* BaCu3In3 in Pmmn: r²SCAN ε″ (interband, 0.5 eV) 106, ε″ (interband, 0.75 eV) 71, ε″ (interband, 1 eV) 49, ε″ (interband, 1.25 eV) 35, ε″ (interband, 1.5 eV) 26, ε″ (interband, 2 eV) 12
* monoclinic YAg2SnS4 in P2/m: r²SCAN bulk modulus B0 72 GPa
* AgCuRuO4 in Imma: r2SCAN+U magnetic moment 0.29 μB per atom
* monoclinic CsKAuP in P21/m: r2SCAN+rVV10 hole effective mass along the b axis 1.7 m_0, mh* along a 2.3 m_0, out-of-plane hole effective mass (⊥ ab) 21 m_0